Simulation summary

Within PBEsol ΔSCF on r2SCAN+rVV10 geometries, a Cl atom (bonded to O of the surface) of reacted Cl2 (split into Cl (on O) and Cl (on Al)) on bare alpha-Al2O3 (0001) (coverage 0.73 × 10¹⁴ cm⁻²) (remark: not checked against measurements; other products may be lower; less sure, as electrons probably drifted into a level that the hole pulls down) is found to have a core-level Cl 2p3/2 binding-energy shift (relative to Cl bonded to Cl in gaseous Cl2) of -2.78 eV.
Interstitial H neighboring a Na dopant on a Zn site in zinc monoxide (ZnO) (charge 0, Cs symmetry, local vibrational mode: the highest of 4, mainly a stretch of O-H) was studied in RPBE at r2SCAN's lattice, where its harmonic wavenumber equals 3499 cm-1.
Within r2SCAN, an O atom (bonded to 1 In and 2 Ga; 2.83 Å from the defect) at an O vacancy holding two H (charge 0; as two H on metals; the missing O was bonded to 2 Ga and 1 Zn; nearest metals Zn at 1.7 Å, Ga at 2.0 Å, Ga at 2.7 Å, Zn at 2.8 Å and Zn at 3.5 Å) in low-density amorphous InGaZnO4 (5.24 g/cm³) (remark: not checked against measurements; a learned potential made the glass; includes a lasting rearrangement of the glass; with the core hole its sign may differ) is found to have an initial-state O 1s binding-energy shift (relative to its element's mean in the defect-free film) of 0.07 eV and an initial-state O 1s binding-energy shift (relative to the same atom without the defect) of 0.09 eV.
A Ta dopant on a B site in cubic boron nitride (charge state +2, free-carrier scattering neglected, defect concentration 1 × 10²⁰ cm⁻³) was studied in r2SCAN + T-matrix and Boltzmann transport (remark: this method missed its lab check on dopants that give free carriers), where its mean phonon-defect scattering rate from the mass change alone (3 THz) equals 8.9 ns⁻¹, its mean phonon-defect scattering rate from the mass change alone (4 THz) equals 76 ns⁻¹, its mean phonon-defect scattering rate from the mass change alone (6 THz) equals 590 ns⁻¹, its mean phonon-defect scattering rate from the mass change alone (8 THz) equals 110 ns⁻¹, its mean phonon-defect scattering rate from the mass change alone (12 THz) equals 55 ns⁻¹ and its mean phonon-defect scattering rate from the mass change alone (16 THz) equals 54 ns⁻¹.
Within RPBE//r2SCAN+rVV10, the removal of one surface atom as SiBr(g) on H-terminated Si(111) (one H per top Si atom) with 2.6 H per nm² replaced by Br (1.15 nm² slab cell) (remark: not checked against measurements; an upper bound) is found to have a removal energy (at the easiest site found, with any ligands taken from the surface) of 5.17 eV.
Within HSE06 on r2SCAN geometries (VASP), Sc on Ga's site at the coherent twin boundary on (111) in gallium monophosphide (GaP) (F-43m) (rotational twin, q = 0, referenced to the corresponding bulk site) (remark: not checked against measurements) is found to have a site energy (1.2 Å from the fault's middle towards the anion face, in hexagonal stacking) of -0.043 eV and a site energy (2.0 Å from the fault's middle towards the cation face, in cubic stacking) of -0.059 eV.
EtI adsorbed on amorphous SiO2 with 2.1 OSiMe3 and 2.1 OH per nm² (adsorbed without dissociation, 0.69/nm²) was studied in r2SCAN+rVV10 (remark: distant slab atoms move, so it may depend on the cell's size; one small patch, and a learned potential made the glass; the surface is metastable, as it has a lower form), where its net Bader charge on the adsorbate equals 0.03 e and its vacuum level shift on adsorption equals 0.16 eV.
Within HSE06 on r2SCAN+rVV10 geometries, a free-standing (010) slab of polar orthorhombic (Pca21) HfO2 with 6 cation layers (polar axis ∥ c, double-sided NH3 adsorption at 1 per 26 Å² per face) (remark: not checked against measurements) is found to have a surface energy (mean of both faces, relative to the crystal and free NH3 at 0 K) of 1.13 J/m2, an energy relative to the bulk monoclinic (P21/c) phase and free NH3 at 0 K of 381.2 meV per cation, an energy of the crystal that it was cut from relative to the bulk monoclinic (P21/c) phase of 72.4 meV per cation and an energy change from the bare film (per NH3 taken up, negative if favorable) of -1.315 eV.
Within r2SCAN+rVV10, the band of the antisymmetric Si-N stretch of NH bonded to two Si (one mode per cell) at the reacting site after the step N-H* + Si(nPr)Cl3 → N-Si(nPr)Cl2* + HCl on β-Si3N4(0001) functionalized with NH2 at 6.0/nm² and NH at 6.0/nm² (1.5 nm² per periodic cell) (remark: the product may have lower forms) is found to have a mean length of the stretching bonds of 1.697 Å, a Cartesian force constant between the bond's two atoms (along the bond) of 22.3 eV/Å² and a share of the named motion in the band of 62 %.
Within rev-vdW-DF2, the reaction cyclo[CH2CHCHCHCHCH]* → C6H6* + H* on Ru/Si-terminated CsCl-type RuSi(110) (remark: this method missed its lab check) is found to have an activation barrier from the adsorbed reactant of 0.78 eV.
Within r2SCAN+rVV10, an adsorbed indium cluster of 5 atoms on graphene (lowest-energy structure found, unreacted with the surface) (remark: this method missed its lab check) is found to have a binding energy per atom against isolated adatoms (positive if bound) of 0.69 eV, an energy to detach one atom as an isolated adatom of 1.05 eV, a binding energy per atom against free atoms (positive if bound) of 1.56 eV and an energy to split into adsorbed clusters of 3 and 2 atoms of 1.92 eV.
A surface W atom (bonded to H and 10 W; level with the adsorbate-free surface's top heavy atom; one of 2 alike) beside reacted PH3 (split into HP (on W) and 2 × H (on W)) on clean W(110) (coverage 0.88 × 10¹⁴ cm⁻²) was studied in r2SCAN on r2SCAN+rVV10 geometries (remark: other products may be lower), where its Bader charge of W (ground state) equals 0.13 e and its Bader charge of W (with the core hole, counting its charge) equals -0.46 e.
gaseous CdBr2 (name: cadmium dibromide) was studied in CCSD(T)//ωB97X-D3(BJ), where its vertical ionization energy equals 10.58 eV.
Within transition-state theory on HSE06-D3(BJ)//r2SCAN+rVV10, the reaction C4H12NOSi* + H2O → C4H13NOSi + OH* at a full inhibitor layer of bis(dimethylamino)dimethylsilane (bound by SiMe2(NMe2)2 + H* → SiC4H12N* + C2H7N; 1.4 per nm²) on Cu2O(100) with a bridging OH density of 5.6 nm⁻², as a model of the native oxide on Cu (surface cell area 1.43 nm², p = 10 Pa) (remark: r2SCAN+rVV10 missed its lab check on layers' densities and losses; the saddle may be that of another motion) is found to have a log10 of the net rate per site in s⁻¹, ignoring competing reactions (150 °C) of -14.9, a log10 of the net rate per site in s⁻¹, ignoring competing reactions (250 °C) of -11.7, a log10 of the net rate per site in s⁻¹, ignoring competing reactions (350 °C) of -9.5 and a log10 of the net rate per site in s⁻¹, ignoring competing reactions (450 °C) of -7.9.
Within PBEsol ΔSCF on r2SCAN+rVV10 geometries, a Cl atom (bonded to Si and Co of the surface) of reacted HfCl4 (split into Cl3Hf (on Co and Si) and Cl (on Co and Si)) on CoSi2(111) (bare, Si-Co-Si termination) (coverage 0.91 × 10¹⁴ cm⁻²) (remark: not checked against measurements; other products may be lower) is found to have a core-level Cl 2p3/2 binding-energy shift (relative to Cl bonded to Hf in gaseous HfCl4, after adding the adsorbate-free surface's work function) of -2.02 eV.
cobalt atom replacing hafnium in a free-standing 1T-HfS2 monolayer was studied in HSE06 (remark: such sites, shapes and spins missed their lab check), where its distance from the Co atom to its nearest neighbour, S (charge -2) equals 2.56 Å and its Bader charge of the Co atom (charge -2) equals 1.08 e.
Within r2SCAN, an O atom (bonded to 1 In, 1 Ga and 1 Zn; 3.38 Å from the defect) at interstitial H (charge -1; as H on metal; nearest metals In at 1.9 Å, In at 2.0 Å, Ga at 2.8 Å, Ga at 3.0 Å and In at 3.5 Å) in amorphous In-Ga-Zn-O (In:Ga:Zn = 3:2:1) (remark: not checked against measurements; a learned potential made the glass; the structure isn't a minimum in HSE06; usually not the lowest form at this charge; without the cell's charged background, about 0.2 eV higher per unit of positive charge; with the core hole its sign may differ) is found to have an initial-state O 1s binding-energy shift (relative to its element's mean in the defect-free film) of -0.41 eV and an initial-state O 1s binding-energy shift (relative to the same atom without the defect) of 0.00 eV.
Within optB88-vdW//rev-vdW-DF2, the dissociation of adsorbed AlCl3 into adsorbed AlCl2 and Cl on Cu(111) (remark: the same calculation in rev-vdW-DF2 missed its lab check) is found to have an activation barrier from the adsorbed reactant of 0.24 eV and an energy of the transition state relative to the gas-phase reactant of -1.10 eV.
the gas-phase reaction SnH3(SiMe3) → SnH2 + SiHMe3 was studied in transition-state theory on ωB97M-V//PBE0-D3(BJ) (remark: not checked against measurements), where its log10 of the high-pressure rate constant in s⁻¹ (200 °C) equals -0.9, its log10 of the high-pressure rate constant in s⁻¹ (300 °C) equals 1.6 and its log10 of the high-pressure rate constant in s⁻¹ (400 °C) equals 3.3.
Within CCSD(T)//ωB97X-D3(BJ), the gas-phase dissociative electron attachment e⁻ + YH(OMe)2 → Y(OMe)2 + H⁻ (remark: not checked against measurements) is found to have a thermochemical threshold energy at 0 K of 2.20 eV.
an unsupported (110) nanosheet comprising 12 cationic layers of t-Hf0.5Zr0.5O2 (P42/nmc) (indices based on a 3.6 × 3.6 × 5.2 Å unit cell, layered Hf/Zr ordering, bare surfaces) was studied in r2SCAN+rVV10 (remark: not checked against measurements; it may have no barrier to the lower form; only metastable; the k-mesh can miss a band edge), where its electron affinity (from the bulk band edge, face with the higher vacuum level) equals 3.35 eV and its electron affinity (from the bulk band edge, face with the lower vacuum level) equals 3.15 eV.
Within HSE06 + Boltzmann transport with a constant mean free path, Ru3Al2B2 (Cmmm) (after r2SCAN structural relaxation, unit cell with c < a < b) (remark: not checked against measurements) is found to have a transverse orbital magnetoresistance Δρ/ρ (averaged over three axes, with field times mean free path at 100 T nm) of 0.90 %, a transverse orbital magnetoresistance Δρ/ρ (averaged over three axes, with field times mean free path at 1000 T nm) of 33 %, a longitudinal orbital magnetoresistance Δρ/ρ (averaged over three axes, with field times mean free path at 100 T nm) of 0.25 % and a longitudinal orbital magnetoresistance Δρ/ρ (averaged over three axes, with field times mean free path at 1000 T nm) of 6.5 %.
Ge–O bond cleavage by aqueous Cl⁻ in Ge(OH)3-OSiH3 (a cluster model of SiGe oxide) (associative attack at 1 molar etchant, with 3 more water molecules included explicitly) was studied in r2SCAN-D4/SMD//B3LYP-D4 (remark: this method missed its lab check; the change with temperature is unreliable), where its log10 of the Eyring rate per bond in s⁻¹ (80 °C, 1 mol/L of etchant) equals 1.3.
Within r2SCAN+rVV10, a single Rh adatom on Rh(111) with 25% of the surface-layer atoms replaced by Ge (remark: this method missed its lab check on metal adatoms; the slab's magnetism may be an artefact; the added element's arrangement is assumed) is found to have an adsorption energy from the free atom (negative if bound) of -4.373 eV.